Computed values

[DFT (r2SCAN)] crystalline InGaZnO4 (R3m) at a substitutional Se doping level of 1.4×10²¹/cm³ (Ga-site fraction 11.1%), crystal with Ga and Zn in separate layers, periodic array of neutral dopants, at the undoped r2SCAN lattice, site symmetry m, no spin-orbit coupling (remark: not checked against measurements; another form is close in energy, and other methods may prefer it): share of the conduction band edge on Se = 3.2 %, spin splitting of the conduction band edge (minority minus majority) = 0.026 eV